First-principles data

a mean-field microkinetic model on RPBE//rev-vdW-DF2 (worse than guessing on published processes) run on AB-type thermal ALD process for CoSi2 (A = Co(acac)2, B = SiH4) on CoSi2(111) with Si termination, doses: 10 Pa for 2 s then 100 Pa for 10 s, with 5 s purges, acac: acetylacetonate (remark: this model missed its lab check; growth from the precursor alone may be false; the model has no sink for the precursor's carbon, so any that stays limits growth; saturation is unsure, as dense layers rebuild the surface; no growth of CoSi2; that may be false, as this functional puts deposition too far uphill) finished: net Co growth per cycle (200 °C) = 0.00 atoms/nm², net Si growth per cycle (200 °C) = 0.00 atoms/nm², net Co growth per cycle (300 °C) = 0.00 atoms/nm², net Si growth per cycle (300 °C) = 0.00 atoms/nm², net Co growth per cycle (400 °C) = 0.00 atoms/nm², net Si growth per cycle (400 °C) = 0.00 atoms/nm²
a mean-field microkinetic model on r2SCAN+rVV10//rev-vdW-DF2 (worse than guessing on published processes) run on thermal ALD of cobalt films on Co(0001) from Co(CO)3(NO), with H2O as the second reactant, doses: 10 Pa for 2 s then 100 Pa for 10 s, with 5 s purges (remark: this model missed its lab check; the model has no sink for the precursor's carbon, so any that stays limits growth; self-limited growth, with solid CoN (which is unstable to its elements at 300 °C, and so stands for an impure film) favoured) finished: net Co growth per cycle (200 °C) = 23 atoms/nm²
a mean-field microkinetic model on optB88-vdW//rev-vdW-DF2 (worse than guessing on published processes) run on thermal ALD of CoSi on Co/Si-terminated CoSi(100) from Co2(CO)8, then Si2Cl6, then H2, doses: 10 Pa for 2 s then 100 Pa for 10 s then 100 Pa for 10 s, with 5 s purges (remark: this model missed its lab check; growth from the precursor alone may be false; the model has no sink for the precursor's carbon, so any that stays limits growth; self-limited growth, off the film's composition, with solid SiO2 favoured) finished: net Co growth per cycle (100 °C) = 2.9 atoms/nm², net Si growth per cycle (100 °C) = 0.0052 atoms/nm²